Simulation summary

indium gallium oxide (amorphous, 1 In per 1 Ga), H on metal at an O vacancy holding one H (charge +1)
functional: HSE06 on r2SCAN geometries
remark: such values missed their lab check, which had only other elements; a learned potential made the glass; some sites aren't minima in HSE06; some sites include a lasting rearrangement of the glass
²H nuclear quadrupole coupling constant C_Q (mean absolute value, 24 sites): 0.067 MHz
²H C_Q magnitude (min. of 24 sites): 0.040 MHz
largest absolute ²H quadrupole coupling constant C_Q among 24 sites: 0.098 MHz
variability (1 SD) in the magnitude of the ²H QCC (C_Q) across 24 sites: 0.016 MHz
size of the quadrupole coupling C_Q of ²H, mean over the 3 sites where it's bonded to 2 Ga: 0.066 MHz
size of the quadrupole coupling C_Q of ²H, mean over the 5 sites where it's bonded to 2 In: 0.057 MHz

indium zinc oxide (amorphous, 2 In per 1 Zn), hydroxyl's H at an O vacancy holding two H (charge +2)
functional: DFT-r2SCAN
remark: such values missed their lab check, which had only other elements; a learned potential made the glass; some sites include a lasting rearrangement of the glass
²H nuclear quadrupole coupling constant C_Q (mean absolute value, 8 sites): 0.248 MHz
²H C_Q magnitude (min. of 8 sites): 0.139 MHz
largest absolute ²H quadrupole coupling constant C_Q among 8 sites: 0.304 MHz
variability (1 SD) in the magnitude of the ²H QCC (C_Q) across 8 sites: 0.054 MHz

indium gallium oxide (amorphous, 1 In per 5 Ga), H on metal at an O vacancy holding two H (charge 0)
functional: LAK on r2SCAN geometries
remark: such values missed their lab check, which had only other elements; a learned potential made the glass; some sites include a lasting rearrangement of the glass
²H nuclear quadrupole coupling constant C_Q (mean absolute value, 16 sites): 0.072 MHz
²H C_Q magnitude (min. of 16 sites): 0.040 MHz
largest absolute ²H quadrupole coupling constant C_Q among 16 sites: 0.105 MHz
variability (1 SD) in the magnitude of the ²H QCC (C_Q) across 16 sites: 0.020 MHz
size of the quadrupole coupling C_Q of ²H, mean over the 5 sites where it's bonded to 1 Ga: 0.077 MHz
size of the quadrupole coupling C_Q of ²H, mean over the 7 sites where it's bonded to 2 Ga: 0.073 MHz

amorphous phase of In-Ga-Zn-O with 5:1:6 cation stoichiometry, H on metal at an O vacancy holding two H (charge 0)
functional: HSE06 on r2SCAN geometries
remark: such values missed their lab check, which had only other elements; a learned potential made the glass; some sites include a lasting rearrangement of the glass
²H nuclear quadrupole coupling constant C_Q (mean absolute value, 12 sites): 0.060 MHz
²H C_Q magnitude (min. of 12 sites): 0.041 MHz
largest absolute ²H quadrupole coupling constant C_Q among 12 sites: 0.087 MHz
variability (1 SD) in the magnitude of the ²H QCC (C_Q) across 12 sites: 0.018 MHz

amorphous phase of In-Ga-Zn-O with 2:1:1 cation stoichiometry, hydroxyl's H at interstitial H (charge -1; with two electrons trapped on metals)
functional: DFT-r2SCAN
remark: such values missed their lab check, which had only other elements; a learned potential made the glass; most sites may ionize in a larger cell; some sites aren't minima in HSE06; most sites include a lasting rearrangement of the glass; most sites are probably less stable than at charge +1
size of the quadrupole coupling C_Q of ²H (mean over the 4 sites where its O is bonded to 1 In, 1 Ga and 1 Zn): 0.261 MHz
mean magnitude of the ²H quadrupolar coupling constant C_Q over the 4 sites whose O is bonded to 1 In and 2 Zn: 0.214 MHz

indium gallium oxide (amorphous, 3 In per 1 Ga), hydroxyl's H at interstitial H (charge +1)
functional: DFT-r2SCAN
remark: such values missed their lab check, which had only other elements; a learned potential made the glass; some sites aren't minima in HSE06; some sites include a lasting rearrangement of the glass
²H nuclear quadrupole coupling constant C_Q (mean absolute value, 33 sites): 0.238 MHz
²H C_Q magnitude (min. of 33 sites): 0.141 MHz
largest absolute ²H quadrupole coupling constant C_Q among 33 sites: 0.288 MHz
variability (1 SD) in the magnitude of the ²H QCC (C_Q) across 33 sites: 0.039 MHz
mean magnitude of the ²H quadrupolar coupling constant C_Q over the 9 sites whose O is bonded to 2 In and 1 Ga: 0.231 MHz
size of the quadrupole coupling C_Q of ²H, mean over the 17 sites where its O is bonded to 3 In: 0.234 MHz

gallium zinc oxide (amorphous, 2 Ga per 1 Zn), hydroxyl's H at interstitial H (charge +1)
functional: LAK on r2SCAN geometries
remark: such values missed their lab check, which had only other elements; a learned potential made the glass; some sites include a lasting rearrangement of the glass
mean magnitude of the ²H quadrupolar coupling constant C_Q over the 8 sites whose O is bonded to 1 Ga and 2 Zn: 0.247 MHz

amorphous In-Ga-Zn oxide (In:Ga:Zn = 1:2:1), H on metal at an O vacancy holding two H (charge 0)
functional: DFT-r2SCAN
remark: such values missed their lab check, which had only other elements; a learned potential made the glass; some sites include a lasting rearrangement of the glass
mean abs(C_Q) of ²H over 3 sites coordinated by 1 In and 1 Zn: 0.069 MHz